Simulation summary

## nickel monoaluminide (#221), isolated 0.72 nm thick (100) slab, thickness 5 atomic layers, two Al-terminated surfaces, plus an ordered top-side H adlayer, areal density 6.1 at./nm², T = 300 K, I ∥ [011]
r2SCAN meta-GGA results
remark: not checked against measurements
ballistic conductance per unit width at E − EF = -0.2 eV: 7.82 G₀/nm
ballistic conductance per unit width at E − EF = -0.1 eV: 7.58 G₀/nm
ballistic conductance per unit width at E − EF = +0.1 eV: 8.47 G₀/nm
ballistic conductance per unit width at E − EF = +0.2 eV: 8.57 G₀/nm

## Si3Ge (P-4m2) with B on 1.56% of the Ge sites (1.9×10²⁰ cm⁻³), ordered alloy, periodic array of neutral dopants, at the undoped r2SCAN lattice, no spin-orbit coupling
TASK on r2SCAN geometries results
remark: the same calculation in HSE06 missed its lab check
theoretical Δ(EC − EV) on doping for the host-like band edges: -0.001 eV

## V_O defect in amorphous In-Zn oxide, In/Zn = 1/3, EF at CBM, ½O2 as reference state, 153-atom structure no. 1
HISS results
remark: a learned potential made the glass; not checked against measurements
formation energy of the most stable site plus percolation barrier for migration, charge +2: 4.18 eV

## gas-phase EI fragmentation ReBr4 + e⁻ → [ReBr3]⁺ + Br + 2e⁻
B2GP-PLYP-D3(BJ)//ωB97X-D3(BJ) results
remark: not checked against measurements
thermodynamic threshold energy at 0 K: 10.72 eV

## gas-phase reaction BiH2(OEt) → BiH3 + MeCHO
PBE0-D3(BJ) results
remark: not checked against measurements
reaction enthalpy ΔHr at T = 298 K: 60.4 kJ/mol
ΔS_rxn at 298 K and 1 bar: 156 J/(mol K)

## β-Si3N4(0001) with 6.0 NH2 and 6.0 NH per nm², band of the rock of NH2 bonded to Si (4 modes per cell) at the reacting site before the step N-H* + SiMe3(NMe2) → N-SiMe2(NMe2)* + CH4, 1.5 nm² cell
rev-vdW-DF2 results
remark: not checked against measurements
absolute IR intensity A per cell (E-field perpendicular to the surface): 3.8 km/mol

## second transition state in the aqueous oxidation of the Ge-Ge bond of Ge(OH)3-GeH3 (a cluster model of germanium) by HO2⁻, 3 further explicit waters, etchant at 1 mol/L, multistep oxidation; at this point: Ge-O forms, Ge-Ge breaks, O-O breaks and 2 H transfers
ωB97M-V/SMD//B3LYP-D4 results
remark: probably too high, as this functional overestimates saddles with a long O-O bond
Wiberg bond order between the central Ge and the leaving Ge: 0.58
IAO atomic charge at the Ge centre: 1.45 e
partial charge on the leaving germanium from intrinsic atomic orbital analysis: 0.27 e

## splitting of the adsorbed aluminum acetylacetonate complex Al(acac)I2 into surface-bound Al(acac)I and I species on CoAl(110) terminated by a mixed Al–Co plane, acac: acetylacetonate
r2SCAN+rVV10//rev-vdW-DF2 results
remark: this method puts whole depositions too far uphill; an adsorbate has partly split; a pose with a barely broken bond is lower; the slab's lower magnetic state isn't used
reaction energy for separately adsorbed reactants and products: 0.07 eV